Calculated properties

At the HSE06+D3(BJ) level, MnI2 (C2/m) shows a me* of 0.63 m0.
At the HLE17 level, rhombohedral Ni2ZrSnO6 (R3) (spins ferromagnetic) (remark: doubtful) shows a me* of 3.06 m0.
At the rVV10 level, monoclinic CuNCO (Cm) shows a me* of 1.34 m0.
At the AM05 level, monoclinic SrCaO4 (C2) shows a me* of 1.23 m0.